Crystal; Space group; System; Functional; Remark; Result
an O vacancy with 2 N in place of 2 O beside it near the interface of amorphous HfO2 on amorphous In3GaZn2O8; -; 0.1 Å into the amorphous HfO2 from interface 1; r2SCAN; "one site in one model; one charge is only metastable; the glass itself may hold the carrier; involves a charge at which two N have bonded as N2 or its anion; the defect moves or rebonds away from this site; the same calculation in HSE06 missed its lab check"; transition level above valence band of amorphous In3GaZn2O8 (+6/+5) -0.09 eV
gas-phase formation of Hf(SiCl3)I3 and SiCl3I from HfI4 and Si2Cl6 by silylation; -; -; PBE0-D3(BJ)//ωB97X-D3(BJ); not checked against measurements; activation enthalpy at 298 K (from separated reactants, singlet path) 169.9 kJ/mol
N on O's site near the interface of amorphous Al2O3 on bixbyite In2O3(001); -; 2.5 Å into the bixbyite In2O3 from interface 1; HSE06; "one site in one model; shallow levels aren't counted; includes a wider rearrangement of the stack; a more oxidized form may be more stable"; stable charge with the Fermi level at the VBM of bixbyite In2O3 5 e
hydroxylated bixbyite In2O3(111), with 3.4 bridging OH per nm²; -; "In atom (in C2H6InO; bonded to O and C, and to 2 O of the surface) of the adsorbed product of the step O-InMe2* + H2O2 → O-InMe(OMe)* + H2O (earlier: InMe3 binds at O-H and loses Me as CH4), coverage 0.56 per nm²"; r2SCAN+rVV10; the product may have lower forms; "bond length In-O 2.07 Å; bond length In-C 2.13 Å; shortest bond length In-O (to the surface) 2.08 Å; longest bond length In-O (to the surface) 2.15 Å; height above the adsorbate-free surface's top heavy atom 1.6 Å"
protolysis reaction Co(CH2CHCH2)(CO)3(g) + (CH3)2NNH2(g) → Co(CH3N(CH3)NH)(CO)3(g) + CH3CHCH2(g); -; -; ωB97M-V//ωB97X-D3(BJ); this method missed its lab check on transition metals' reaction enthalpies; "reaction enthalpy at 298 K 23.9 kJ/mol; Gibbs energy of reaction at 100 °C and 1 bar 21.3 kJ/mol; Gibbs energy of reaction at 200 °C and 1 bar 21.0 kJ/mol; Gibbs energy of reaction at 300 °C and 1 bar 20.8 kJ/mol; Gibbs energy of reaction at 400 °C and 1 bar 20.7 kJ/mol"
ordered Hf0.5Zr0.5O2; P2_1; point defect C_Hf, atomically ordered alloy; r2SCAN with HSE06 band edges; a further charge may be stable; highest stable charge 3 e
amorphous InGaZnO_x (In/Ga/Zn molar ratio 1/1/2); -; "Ga atom (neighbours O at 1.84, 1.85 and 1.88 Å; H at 1.52 Å; nearest metal In at 2.94 Å; 1.52 Å from the defect) at an O vacancy with one H 3.7 Å away (charge -1; as H on metal; the missing O was bonded to 2 Ga and 1 Zn; the metals nearest to the vacant site are Zn at 1.4 Å, In at 1.9 Å, Zn at 2.3 Å, Ga at 3.0 Å and Zn at 3.3 Å)"; HSE06 ΔSCF on r2SCAN geometries; "not checked against measurements; a learned potential made the glass; metals trap two of the electrons, and in HSE06 such forms are almost never as stable as charge +1; without the cell's charged background, about 0.2 eV higher per unit of positive charge"; core-level Ga 2p binding-energy shift (relative to its element's mean in the defect-free film) 0.08 eV
surface step H2* + Cl* → HCl* + H* on the mixed Al/Co-terminated CoAl(110) surface carrying 7.7 preadsorbed Cl per nm²; -; surface cell area 0.91 nm²; RPBE//rev-vdW-DF2; "it may split as it lands; DFT didn't follow the whole path"; activation barrier from the separately adsorbed reactants 0.93 eV
the gas-phase dissociation MnCp(CO)(N2)⁺ → MnCp(N2)⁺ + CO; -; -; ωB97M-V//ωB97X-D3(BJ); "not checked against measurements; a ground state's spin is unsure"; dissociation energy at 0 K 0.57 eV
trivalent Ge center back-bonded to two Ge atoms and one O atom near the Ge(001)/Al2O3 interface; -; 0.3 Å into the Ge from interface 2, the lower (001) face of Ge against Al2O3, total charge 0, reaction: Ge-H + HF → Ge-F + H2; HISS + transition-state theory with a kT/h prefactor; "one path at one site in one model; the products have a lower arrangement; not checked against measurements"; "log10 of the zero-point-corrected reverse rate per second (at 125 °C) 4.3; log10 of the zero-point-corrected reverse rate per second (at 400 °C) 8.1"
the aqueous oxidation of the Al-Sb bond of AlCl2(H2O)-SbH2 (a cluster model of AlSb) by H2O2; -; 3 further explicit waters, etchant at 1 mol/L, multistep oxidation; ωB97M-V/SMD//B3LYP-D4; "this method missed its lab check; includes the metal's uptake of water; the metal may hold too few waters"; "electronic energy of the reactant complex relative to the separated reactants -57.9 kJ/mol; electronic energy of the first transition state relative to the separated reactants (Al-O forms) -44.7 kJ/mol; electronic energy of the intermediate relative to the separated reactants (with the bond whole and a new group other than water on the metal) -52.5 kJ/mol; electronic energy of the second transition state relative to the separated reactants (Sb-O forms, Al-Sb breaks, O-O breaks and H transfer) -13.1 kJ/mol; electronic energy of the product complex relative to the separated reactants -493.9 kJ/mol"
a-Ga-Zn-O (cation ratio Ga:Zn = 1:1); -; O atom (bonded to 1 Ga and 3 Zn at 1.84 to 2.24 Å), undefected host, quenched structure no. 4; LAK on r2SCAN geometries; "such values missed their lab check; a learned potential made the glass; the sign means little, as η is near 1"; quadrupole coupling C_Q of ¹⁷O 3.13 MHz